1. LaScTa2O8 [Cm], -1% [100] uniaxial strain: DFT-PBEsol (remark: doubtful) directional harmonic mean hole mass ⟨1/mh*⟩⁻¹ 3.863 m₀